## Ir2PdSn4 intermetallic (R-3m), (10-11) slab, 7.2 Å thick layer
HSE06 results
calculated electronic band gap: 0.00 eV

## CoSn4 intermetallic (P4/nbm)
r²SCAN results
a: 6.213 Å
cell parameter along the c axis: 5.768 Å
density ρ: 7.961 g/cm³
mean nearest-neighbor separation: 2.679 Å
shortest interatomic contact: 2.679 Å

## CaRhN (P42/mmc), neutral C interstitial, 24-atom cell
r2SCAN+SOC results
density of states N(E) averaged over approximately EF ± 0.4 eV: 0.396 states/eV per atom

## Zr2Zn3 intermetallic (Fdd2), (1 0 0) slab, 4.6 Å thick layer
PBEsol results
calculated electronic band gap: 0.00 eV

## WMo2SSe5 (Cm)
rev-vdW-DF2 results
formation energy from the elements: -0.70 eV atom⁻¹

## MoSiC2 (R3m)
r²SCAN results
calculated electronic band gap: 0.00 eV

## TaCoAl2 intermetallic (P4/mmm), (1 1 0) slab, 10.0 Å thick layer
HSE06 results
remark: doubtful: it includes the strain energy of another functional's geometry
surface energy per unit area: 1.68 J m⁻²

## Au15AgIn4 (P4/mmm), Sn substituting for In (site 2 of 2), 1 in 8
SG4 results
remark: doubtful: it includes the strain energy of another functional's geometry
energy of substitution: 0.27 eV